Computed values

When a threefold-coordinated Ge with two Si and one Ge neighbours and an unpaired dangling bond, near SiO2 on relaxed Si0.25Ge0.75(001) (1.4 Å into the Si0.25Ge0.75 from interface 1, total charge 0, reaction: Ge• + HCl → Ge-Cl + H) is calculated with HSE06 (remark: one path at one site in one model; not checked against measurements), the ΔE(∞), reactants and products each at infinite separation is 1.66 eV. When a Si dangling bond (backed by three Si, a centre of the Pb family) near the interface of SiO2 on Si(001) (model 2) (1.2 Å into the Si from interface 2, total charge 0, reaction: Si• + H2 → Si-H + H) is calculated with RPBE (remark: one path at one site in one model; the same calculation in HSE06 missed its lab check), the ΔE(∞), reactants and products each at infinite separation is 1.36 eV. We ran RPBE on a three-Ga-backed N dangling-bond trap near Si3N4 on polar-face GaN (0.9 Å into the GaN from interface 2, the N face, (000-1), of GaN against Si3N4, total charge 0, reaction: N• + H2 → N-H + H) (remark: one path at one site in one model; not checked against measurements) and found that its ΔE(∞), reactants and products each at infinite separation is 0.29 eV. We ran RPBE on an N dangling bond (backed by three Ga) near the interface of Si3N4 on the polar faces of Al0.25Ga0.75N (0.9 Å into the Al0.25Ga0.75N from interface 2, the N face, (000-1), of Al0.25Ga0.75N against Si3N4, total charge 0, reaction: N• + H2 → N-H + H) (remark: one path at one site in one model; not checked against measurements) and found that its ΔE(∞), reactants and products each at infinite separation is 0.31 eV. When a Ga dangling bond (backed by two As and one O) near the interface of Al2O3 on cation-terminated In0.5Ga0.5As(001) (0.5 Å into the In0.5Ga0.5As from interface 2, the lower cation-terminated (001) face of In0.5Ga0.5As against Al2O3, total charge 0, reaction: Ga• + HCl → Ga-Cl + H) is calculated with HSE06 (remark: one path at one site in one model; the dangling bond's spin starts on another atom; not checked against measurements), the ΔE(∞), reactants and products each at infinite separation is 0.70 eV. When an interfacial As dangling bond (two Ga and one As back-bond) in Al2O3 on As-terminated GaAs(001) (1.2 Å into the GaAs from interface 1, the upper As-terminated (001) face of GaAs against Al2O3, total charge 0, reaction: As• + H2 → As-H + H) is calculated with HSE06 (remark: one path at one site in one model; the dangling bond's spin starts on another atom; not checked against measurements), the ΔE(∞), reactants and products each at infinite separation is 1.67 eV. When a threefold-coordinated Ge atom with one dangling bond and three Ge neighbours, near the interface between GeO2 and Ge(001) (model no. 2) (2.3 Å into the Ge from interface 1, total charge 0, reaction: Ge• + H2 → Ge-H + H) is calculated with LC-ωPBE (remark: one path at one site in one model; not checked against measurements), the ΔE(∞), reactants and products each at infinite separation is 1.18 eV. We ran RPBE on a Si dangling orbital (•Si≡Ge2O) in the near-interface region of HfO2/SiO2 on (001)-oriented Si0.75Ge0.25 strained to the Si lattice (0.4 Å into the Si0.75Ge0.25 from interface 4, the lower (001) face of Si0.75Ge0.25 against SiO2, total charge 0, reaction: Si• + H2 → Si-H + H) (remark: one path at one site in one model; the same calculation in HSE06 missed its lab check) and found that its ΔE(∞), reactants and products each at infinite separation is 1.10 eV. When a near-interface N dangling bond back-bonded to three Ga atoms in HfO2/GaN(0001) (1.2 Å into the GaN from interface 2, the N face, (000-1), of GaN against HfO2, total charge 0, reaction: N• + H2 → N-H + H) is calculated with HSE06 (remark: one path at one site in one model; not checked against measurements), the ΔE(∞), reactants and products each at infinite separation is -0.13 eV. When a Ga dangling bond (backed by three N) near the interface of SiO2 on the polar faces of GaN (0.7 Å into the GaN from interface 1, the Ga face, (0001), of GaN against SiO2, total charge 0, reaction: Ga• + HCl → Ga-Cl + H) is calculated with HSE06 (remark: one path at one site in one model; an end point may not be fully relaxed; not checked against measurements), the ΔE(∞), reactants and products each at infinite separation is 0.92 eV. We ran RPBE on a C dangling bond back-bonded to three Si atoms near the Al2O3/4H-SiC(0001) interface (1.0 Å into the 4H-SiC from interface 2, the C face, (000-1), of 4H-SiC against Al2O3, total charge 0, reaction: C• + H2 → C-H + H) (remark: one path at one site in one model; an end point may not be fully relaxed; the same calculation in HSE06 missed its lab check) and found that its ΔE(∞), reactants and products each at infinite separation is 0.62 eV. When a threefold-coordinated Si atom with one dangling bond and three Si neighbours, near the interface between HfSiO4 and Si(001) (0.6 Å into the Si from interface 1, the upper (001) face of Si against HfSiO4, total charge 0, reaction: Si• + HCl → Si-Cl + H) is calculated with HISS (remark: one path at one site in one model; not checked against measurements), the ΔE(∞), reactants and products each at infinite separation is 1.08 eV. We ran HISS on a Si dangling bond (backed by three O) near the interface of SiO2 on Si0.75Ge0.25(001) strained to Si (3.6 Å into the amorphous SiO2 from interface 2, total charge 0, reaction: Si• + HF → Si-F + H) (remark: one path at one site in one model; not checked against measurements) and found that its ΔE(∞), reactants and products each at infinite separation is -1.14 eV. We ran HISS on near-interface trivalent silicon (two Si back bonds, one O back bond), Hf0.5Zr0.5O2/SiO2 bilayer on Si(001) (0.5 Å into the Si from interface 4, the lower (001) face of Si against SiO2, total charge 0, reaction: Si• + H2 → Si-H + H) (remark: one path at one site in one model; the same calculation in HSE06 missed its lab check) and found that its ΔE(∞), reactants and products each at infinite separation is 0.82 eV. We ran r2SCAN on a near-interface N dangling bond back-bonded to three Ga atoms in Al2O3/GaN(0001) (1.1 Å into the GaN from interface 2, the N face, (000-1), of GaN against Al2O3, total charge 0, reaction: N• + H2 → N-H + H) (remark: one path at one site in one model; not checked against measurements) and found that its ΔE(∞), reactants and products each at infinite separation is -0.12 eV. We ran HSE06 on a Ga dangling bond (backed by three N) near the interface of Al2O3 on Al0.25Ga0.75N(0001) (0.9 Å into the Al0.25Ga0.75N from interface 1, the Ga face, (0001), of Al0.25Ga0.75N against Al2O3, total charge 0, reaction: Ga• + HF → Ga-F + H) (remark: one path at one site in one model; not checked against measurements) and found that its ΔE(∞), reactants and products each at infinite separation is 0.49 eV. We ran HISS on a near-interface dangling-bond defect on a C atom bonded to three Si atoms, in SiO2 on the polar (0001)/(000-1) surfaces of 4H-SiC (0.8 Å into the 4H-SiC from interface 2, the C face, (000-1), of 4H-SiC against SiO2, total charge 0, reaction: C• + HCl → C-Cl + H) (remark: one path at one site in one model; not checked against measurements) and found that its ΔE(∞), reactants and products each at infinite separation is 2.87 eV.